DFT results

non-crystalline InGaZnO4, Ga atom (bonded to 4 O; to 5 O without the defect; 2.93 Å from the defect) at an O vacancy (charge +2; the missing O was bonded to 1 Ga and 3 Zn; nearest metals Zn at 2.1 Å, Zn at 2.6 Å, Zn at 2.7 Å, Ga at 2.9 Å and In at 3.5 Å) by r2SCAN (remark: not checked against measurements; a learned potential made the glass; without the cell's charged background, about 0.2 eV higher per unit of positive charge; with the core hole its sign may differ) -> initial-state Ga 1s binding-energy shift (relative to its element's mean in the defect-free film) 0.23 eV, initial-state Ga 1s binding-energy shift (relative to the same atom without the defect) 0.13 eV
non-crystalline In–Ga–Zn oxide with [In]:[Ga]:[Zn] = 1:3:2, Ga atom (bonded to 4 O; 3.95 Å from the defect) at interstitial H (charge -1; as H on metal; nearest metals Ga at 1.6 Å, Zn at 1.8 Å, Ga at 3.0 Å, Ga at 3.3 Å and Zn at 3.4 Å) by r2SCAN (remark: not checked against measurements; a learned potential made the glass; usually not the lowest form at this charge; without the cell's charged background, about 0.2 eV higher per unit of positive charge; with the core hole its sign may differ) -> initial-state Ga 1s binding-energy shift (relative to its element's mean in the defect-free film) -0.14 eV, initial-state Ga 1s binding-energy shift (relative to the same atom without the defect) -0.27 eV
non-crystalline In–Ga–Zn oxide with [In]:[Ga]:[Zn] = 1:1:4, Ga atom (bonded to 4 O; 2.74 Å from the defect) at an O vacancy holding one H (charge -1; as H on metal; the missing O was bonded to 1 Ga and 2 Zn; nearest metals Zn at 1.6 Å, Zn at 1.7 Å, Zn at 2.1 Å, Zn at 2.2 Å and Zn at 3.3 Å) by r2SCAN (remark: not checked against measurements; a learned potential made the glass; it may ionize in a larger cell; metals trap two of the electrons, and in HSE06 such forms are almost never as stable as charge +1; includes a lasting rearrangement of the glass; without the cell's charged background, about 0.2 eV higher per unit of positive charge; with the core hole its sign may differ) -> initial-state Ga 1s binding-energy shift (relative to its element's mean in the defect-free film) -0.07 eV, initial-state Ga 1s binding-energy shift (relative to the same atom without the defect) -0.14 eV
non-crystalline In–Ga–Zn oxide with [In]:[Ga]:[Zn] = 2:3:1, Ga atom (with a share of the trapped electrons; neighbours O at 1.88, 1.98 and 2.01 Å; nearest metal In at 2.75 Å; 2.5 Å from the defect) at interstitial H (charge -1; as a hydroxyl; nearest metals Ga at 2.5 Å, Ga at 2.7 Å, In at 2.8 Å, In at 3.0 Å and Ga at 3.2 Å) by r2SCAN (remark: not checked against measurements; a learned potential made the glass; it may ionize in a larger cell; metals trap two of the electrons, and in HSE06 such forms are almost never as stable as charge +1; without the cell's charged background, about 0.2 eV higher per unit of positive charge; with the core hole its sign may differ) -> initial-state Ga 1s binding-energy shift (relative to its element's mean in the defect-free film) -0.01 eV, initial-state Ga 1s binding-energy shift (relative to the same atom without the defect) -0.33 eV